Computed values

## orthorhombic CaAsF$_{10}$B [Pnma]
r2SCAN shifted to the HSE06 gap results
onset of direct absorption at 1 per μm: 8.60 eV
calculated onset above band gap: 0.66 eV
onset of direct absorption at 10 per μm: 9.03 eV
direct absorption at 589 nm: 0.00 per μm
efficiency of an ideal solar cell 0.5 μm thick by direct absorption: 0.0 %

## tetragonal SrRbCsI$_4$ [I4mm]
r2SCAN shifted to the HSE06 gap + SOC results
onset of direct absorption at 1 per μm: 4.50 eV
calculated onset above band gap: 0.08 eV
onset of direct absorption at 10 per μm: 5.13 eV
direct absorption at 589 nm: 0.00 per μm
efficiency of an ideal solar cell 0.5 μm thick by direct absorption: 0.0 %

## orthorhombic AgFr$_3$F$_4$ [Immm]
r2SCAN shifted to the HSE06 gap results
onset of direct absorption at 1 per μm: 4.78 eV
calculated onset above band gap: 1.09 eV
onset of direct absorption at 10 per μm: 6.38 eV
direct absorption at 589 nm: 0.00 per μm
efficiency of an ideal solar cell 0.5 μm thick by direct absorption: 0.0 %

## trigonal SnLiAsF$_6$ [P3]
r2SCAN+rVV10 shifted to the HSE06 gap results
onset of direct absorption at 1 per μm: 5.35 eV
calculated onset above band gap: 0.16 eV
onset of direct absorption at 10 per μm: 5.51 eV
direct absorption at 589 nm: 0.00 per μm
efficiency of an ideal solar cell 0.5 μm thick by direct absorption: 0.0 %

## trigonal CrHgNaCl$_6$ [P$\bar{3}$1c]
r2SCAN+U+rVV10 shifted to the HSE06 gap results
onset of direct absorption at 1 per μm: 3.93 eV
calculated onset above band gap: 0.09 eV
onset of direct absorption at 10 per μm: 4.58 eV
direct absorption at 589 nm: 0.00 per μm
efficiency of an ideal solar cell 0.5 μm thick by direct absorption: 0.1 %

## monoclinic C$_{10}$H$_{11}$BrClNO$_3$ [P2$_1$]
r2SCAN+rVV10 shifted to the HSE06 gap results
onset of direct absorption at 1 per μm: 4.81 eV
calculated onset above band gap: 0.05 eV
onset of direct absorption at 10 per μm: 4.81 eV
direct absorption at 589 nm: 0.00 per μm
efficiency of an ideal solar cell 0.5 μm thick by direct absorption: 0.0 %

## C9H12BNO4 [P21]
r2SCAN+rVV10 shifted to the HSE06 gap results
onset of direct absorption at 1 per μm: 4.83 eV
calculated onset above band gap: 0.08 eV
onset of direct absorption at 10 per μm: 4.99 eV
direct absorption at 589 nm: 0.00 per μm
efficiency of an ideal solar cell 0.5 μm thick by direct absorption: 0.0 %

## CsNa2TlI4 [P2/m]
r2SCAN+rVV10 shifted to the HSE06 gap results
onset of direct absorption at 1 per μm: 4.10 eV
calculated onset above band gap: 0.30 eV
onset of direct absorption at 10 per μm: 4.39 eV
direct absorption at 589 nm: 0.00 per μm
efficiency of an ideal solar cell 0.5 μm thick by direct absorption: 0.0 %

## hexagonal La$_2$OSeF$_2$ [P6$_3$/m]
r2SCAN shifted to the HSE06 gap results
onset of direct absorption at 1 per μm: 3.80 eV
calculated onset above band gap: 0.20 eV
onset of direct absorption at 10 per μm: 4.23 eV
direct absorption at 589 nm: 0.00 per μm
efficiency of an ideal solar cell 0.5 μm thick by direct absorption: 0.3 %

## monoclinic CuTa$_2$P$_6$O$_{21}$ [P2$_1$/c]
r2SCAN shifted to the HSE06 gap results
onset of direct absorption at 1 per μm: 5.37 eV
calculated onset above band gap: 1.13 eV
onset of direct absorption at 10 per μm: 6.55 eV
direct absorption at 589 nm: 0.00 per μm
efficiency of an ideal solar cell 0.5 μm thick by direct absorption: 0.0 %

## C4H13Cl2N5O2 [C2/c]
r2SCAN+rVV10 shifted to the HSE06 gap results
onset of direct absorption at 1 per μm: 4.88 eV
calculated onset above band gap: 0.10 eV
onset of direct absorption at 10 per μm: 4.88 eV
direct absorption at 589 nm: 0.00 per μm
efficiency of an ideal solar cell 0.5 μm thick by direct absorption: 0.0 %

## Ba2LuUO6 [I4/m]
r2SCAN+U shifted to the HSE06 gap results
onset of direct absorption at 1 per μm: 5.36 eV
calculated onset above band gap: 1.30 eV
onset of direct absorption at 10 per μm: 5.54 eV
direct absorption at 589 nm: 0.00 per μm
efficiency of an ideal solar cell 0.5 μm thick by direct absorption: 0.0 %

## orthorhombic C$_{10}$H$_6$OS$_2$ [P2$_1$2$_1$2$_1$]
r2SCAN+rVV10 shifted to the HSE06 gap results
onset of direct absorption at 1 per μm: 3.23 eV
calculated onset above band gap: 0.00 eV
onset of direct absorption at 10 per μm: 3.23 eV
direct absorption at 589 nm: 0.00 per μm
efficiency of an ideal solar cell 0.5 μm thick by direct absorption: 2.5 %

## monoclinic PuSr$_2$KO$_6$ [P2$_1$/c]
r2SCAN shifted to the HSE06 gap results
onset of direct absorption at 1 per μm: 3.54 eV
calculated onset above band gap: 0.13 eV
onset of direct absorption at 10 per μm: 3.64 eV
direct absorption at 589 nm: 0.00 per μm
efficiency of an ideal solar cell 0.5 μm thick by direct absorption: 1.1 %

## monoclinic calcium pyrophosphate [C2/m]
r2SCAN shifted to the HSE06 gap results
onset of direct absorption at 1 per μm: 7.83 eV
calculated onset above band gap: 0.66 eV
onset of direct absorption at 10 per μm: 8.68 eV
direct absorption at 589 nm: 0.00 per μm
efficiency of an ideal solar cell 0.5 μm thick by direct absorption: 0.0 %

## triclinic C$_{18}$H$_{22}$Br$_4$Hg$_2$S$_2$ [P$\bar{1}$]
r2SCAN+rVV10 shifted to the HSE06 gap results
onset of direct absorption at 1 per μm: 3.93 eV
calculated onset above band gap: 0.02 eV
onset of direct absorption at 10 per μm: 4.21 eV
direct absorption at 589 nm: 0.00 per μm
efficiency of an ideal solar cell 0.5 μm thick by direct absorption: 0.1 %